First-principles data

* Y4AuAsTe2 [P2/m]: r²SCAN+rVV10 optical absorption per unit volume of a small spherical particle in water between 400 and 700 nm 13 μm²/μm³, optical absorption per unit volume of a small spherical particle in water between 700 and 1350 nm 15 μm²/μm³
* Y3NiPd2In3 [P-62m, no. 189]: r2SCAN meta-GGA optical absorption per unit volume of a small spherical particle in water between 400 and 700 nm 17 μm²/μm³, optical absorption per unit volume of a small spherical particle in water between 700 and 1350 nm 6.6 μm²/μm³